Task: estimate the HSE06 result for rhombohedral Ag6F8Sr (space group R-3, rhombohedral).
Answer: calculated direct band gap 2.548 eV

Task: estimate the HSE06+D3 result for monoclinic ordered GaSe0.5S0.5 (space group Cm, monoclinic) (-3% uniaxial strain along [100], other dimensions held).
Answer: calculated direct band gap 2.556 eV, E_strained − E_unstrained 7.374 meV per atom and uniaxial normal stress (compression negative) -3.051 GPa